First-principles data

corundum (Al2O3), N_O–Mg_Al pair, +1 charge state, S = 1/2, symmetry close to C1 | r2SCAN on HSE06 geometries | net unpaired spin on all aluminum atoms combined: 0.01 electrons | net unpaired spin on all magnesium atoms combined: 0.01 electrons | net unpaired spin on all nitrogen atoms combined: 0.72 electrons | net unpaired spin on all oxygen atoms combined: 0.26 electrons